Calculated properties

Q: What does r2SCAN+rVV10 give for the band of the C-H stretch of CH2 bonded to C and N (the highest in wavenumber of 4 such; one mode per cell) at the reacting site after the step Si-H* + Hf(NEt2)4 → Si-Hf(NEt2)3* + HNEt2 on (2×1)-reconstructed Si(100) surface with each dimer atom capped by a single H (cell area 1.2 nm²) (remark: not checked against measurements; the product may have lower forms)?
A: The IR band intensity per simulation cell (electric field along the surface normal) is 2.6 km/mol.